Calculated properties

crystal	space group	theory	remark	result
InLiTeSe	Cc	r2SCAN+rVV10	-	electron mass (at 8° from [10−1]) 0.23 m_e; electron mass (along b) 0.25 m_e; electron mass (at 3° from [101]) 0.30 m_e
MgSi2	R-3m	r²SCAN	-	resistivity times mean free path along worst axis 24.9 ×10⁻¹⁶ Ω m²
Cu2AgPSe4	I-42m	r2SCAN shifted to the HSE06 gap	-	theoretical onset above band gap 0.08 eV; onset of direct absorption at 10 per μm 1.99 eV; direct absorption at 589 nm 16 per μm; efficiency of an ideal solar cell 0.5 μm thick by direct absorption 30.7 %
Ca5Sn3	P63/mcm	r²SCAN	-	field gradient Vzz (Sn) 20.0 ×10²¹ V/m²; field gradient's asymmetry (Sn) 0.64
PdRhV2	P4/mmm	r²SCAN	With all its spins parallel, the crystal lies 33 meV per spin above this order in r2SCAN, which is far less than in the model. So its spins don't follow the model, and none of these values can be relied on	Neel temperature 141 K; mean field temperature 242 K; Curie Weiss temperature -288 K; magnon bandwidth 182 meV
Rh3La2Ge	R-3m	r²SCAN	-	unscreened plasma energy of free electrons 4.40 eV; least unscreened plasma energy over polarisations 3.95 eV; lowest plasmon 12.71 eV; plasmonic quality −ε1/ε2 at 633 nm 0.00; sunlight absorbed by an opaque piece 43 %; daylight through a 10 nm film 23 %
SnCdCs2F6	P4/mmm	r²SCAN	-	energy of formation -2.6 eV per atom
MoAg2O5	C2/c	r²SCAN	-	energy of formation -1.1 eV per atom
GaPtSr2N	P21/m	r²SCAN	-	elastic constant (C44) 18.5 GPa; elastic constant (C55) 27.3 GPa; elastic constant (C66) 20.5 GPa; elastic constant (C15) 0.3 GPa; elastic constant (C25) 3.1 GPa; elastic constant (C35) 16.4 GPa
OsSm3O7	Cmcm	r2SCAN shifted to the HSE06 gap	4f levels left out	theoretical onset above band gap 0.14 eV; onset of direct absorption at 10 per μm 2.94 eV; direct absorption at 589 nm 0.00 per μm; efficiency of an ideal solar cell 0.5 μm thick by direct absorption 8.5 %
AuRhNiSc	Pmmm	r²SCAN	-	elastic constant (C11) 247 GPa; elastic constant (C12) 140 GPa; elastic constant (C13) 129 GPa; elastic constant (C22) 245 GPa; elastic constant (C23) 131 GPa; elastic constant (C33) 244 GPa
Am4Se7S	P1	r²SCAN	-	net moment 2.1 μB per atom